First-principles data

## 4H-ZnS (P6_3mc, hexagonal), initial symmetry P63mc
PBE results
total energy with respect to the R3m structure (form 1): 0.51 meV per atom